DFT results

Q: What does DD-PBE0 on HSE06 geometries give for C_N-v_N in AlN (charge +3, spin 1/2, about Cs symmetry, nucleus: Al with 3 N at 1.87 to 1.88 Å and 1 C at 2.08 Å, 2.08 Å from the atom with the most spin, mean of 2 alike)?
A: The ²⁷Al nuclear quadrupole coupling constant (NQCC) is 9.30 MHz and the integrated spin magnetization in the atom's Voronoi volume is 0.055 electrons.

Q: What does rev-vdW-DF2//r²SCAN+rVV10 give for the reaction O-H* + HfCl4 → O-HfCl3* + HCl on a-InGaZnO4 with an OH site density of 6.9 sites/nm² (slab cell with a surface area of 1.16 nm²) (remark: r2SCAN+rVV10 missed its lab check on barriers; includes a rearrangement of the surface; one patch of a glass that a learned potential made; the adsorbed molecule has a nearly broken bond; the slab has a lower form)?
A: The E_TS − E_IS, with the adsorbed state as initial state (IS) is 1.37 eV.

Q: What does rev-vdW-DF2 give for AlH2_ads on rhodium (111) (remark: a bond is so stretched that an adsorbate may be little more than its pieces)?
A: The d_min(Al–Rh), adsorbate Al to surface Rh is 2.45 Å, the d_min(H–Rh), adsorbate H to surface Rh is 1.61 Å and the internal Al-H bond length of the adsorbate is 1.59 Å.

Q: What does optB88-vdW//rev-vdW-DF2 give for the dissociation of adsorbed CH2C(CH2)NCHC into adsorbed CH2C(CH2)N and CHC on the Si-terminated NiSi2(111) surface (remark: the same calculation in rev-vdW-DF2 missed its lab check)?
A: The E_TS − E_IS, with the adsorbed reactant as initial state is 1.36 eV.

Task: estimate the DFT (PBEsol) result for a single Mo adatom on α-cristobalite SiO2(101) with 4.9 single silanols per nm² (unreacted with the surface) (remark: the same calculation in r2SCAN+rVV10 missed its lab check; rests on an intact structure that is metastable against reacting with the surface).
Answer: energy released on adsorbing a free atom from vacuum (positive if exothermic) 0.30 eV

Task: estimate the r2SCAN meta-GGA result for an O atom (bonded to 4 In; 3.71 Å from the defect) at interstitial H (charge +1; as a hydroxyl; nearest metals In at 2.4 Å, In at 2.8 Å, Zn at 2.8 Å, In at 2.8 Å and In at 2.9 Å) in amorphous In-Ga-Zn oxide (In:Ga:Zn = 3:1:1) (remark: not checked against measurements; a learned potential made the glass; without the cell's charged background, about 0.2 eV higher per unit of positive charge; with the core hole its sign may differ).
Answer: initial-state O 1s core-level shift (CLS) from the mean O binding energy in the defect-free film 0.16 eV and ΔE_B(O 1s, initial state) with respect to the same site in the defect-free cell -0.03 eV

Task: estimate the r²SCAN + T-matrix and Boltzmann transport result for the P_Ga defect in AsGa (uncharged) (remark: this method missed its lab check).
Answer: concentration of defects at which the phonon thermal conductivity at 300 K falls by 10% 1.7e+18 cm^-3 and concentration of defects at which the phonon thermal conductivity at 300 K falls by 50% 4.6e+19 cm^-3

Q: What does r2SCAN meta-GGA give for Ni_Zn-v_Zn in OZn (in the lowest-lying minimum on its diffusion path) (remark: a rival form or path lies close; the supercell may bias an open shell's anisotropy; not checked against measurements)?
A: The lowest principal value of the force dipole tensor at defect charge q = -2, Fermi level at the top of the valence band (positive when it dilates the crystal) is -1.4 eV, the middle eigenvalue of the elastic dipole tensor, charge state -2, E_F at the valence band maximum (positive for lattice expansion) is -0.7 eV and the largest elastic dipole eigenvalue at charge -2, Fermi energy at the valence-band maximum (positive if the lattice expands) is 1.1 eV.